Calculated properties

r2SCAN predicts that a neutral Ir vacancy defect (Vac_Ir) in intermetallic CoIr14Ga16 (Fm-3m, cubic) (iridium chemical potential at its upper limit) has an energy of formation of 0.15 eV.
HSE06 gives VO2(IO3) (Cc, monoclinic) a calculated direct band gap of 3.40 eV.
r2SCAN gives sodium bismuth niobium oxide (Na7Bi2Nb5O21) (R-3, rhombohedral) an incompressibility of 81 GPa.
r2SCAN gives LiV3N4 (P63/mmc) (remark: the magnetic order is undecided) a total magnetic moment per atom of 0.00 μB per atom.
r2SCAN+rVV10 gives Be4W2H12C3O8F4 (Cmc2_1, orthorhombic) a mean atomic volume of 9.9 Å³/atom.
r2SCAN predicts that the (111) facet of lithium platinum phosphide (Li2Pt3P) (P4_332, cubic) has a r2SCAN molecular adsorption energy of H2O of -0.82 eV.
r2SCAN+rVV10 predicts that yttrium indium oxide (YInO2) (R-3m, rhombohedral) has a mean atomic volume of 16.4 Å³/atom.
r2SCAN predicts that Sc8B8N3Br (P3m1, trigonal) has a dominant facet family's share of the equilibrium crystal shape (ECS) area of 84 % and an elongation of the Wulff polyhedron of 1.
HSE06 predicts that thallium barium niobium oxide (TlBa2NbO6) (Fm-3m, cubic) has a calculated E_g of 3.74 eV.
r2SCAN gives nickel molybdenum nitride (NiMoN2) (P6_3/mmc, hexagonal) a ΔH_f of -0.33 eV atom⁻¹.
r2SCAN+rVV10 predicts that the (010) surface of GeNb7S16 (P-1) has a vacuum work function of 5.86 eV.
r2SCAN predicts that intermetallic ReRuOs2 (Cmcm, orthorhombic) has a modulus of rigidity of 253 GPa and a modulus of elasticity of 627 GPa.
r2SCAN+rVV10 gives Li2MgSn6B16N16Se14 (P3, trigonal) a dominant facet family's share of the equilibrium crystal shape (ECS) area of 83 % and an elongation of the Wulff polyhedron of 1.
r2SCAN+rVV10 predicts that Al2Cr2Se5 (R-3m) has a ΔH_f of -0.84 eV atom⁻¹.
r2SCAN predicts that Ni3Ga2GeSi3 (P3m1, trigonal) has a mean atomic volume of 13.8 Å³/atom.
r2SCAN predicts that Ag4SiO5 (I-4, tetragonal) has a density of 6.42 g/cc, an E_hull (compound itself excluded from the hull) of 137 meV per atom, a cohesive energy of 3.92 eV atom⁻¹ and a D(E_F) of 0.33 per eV per atom.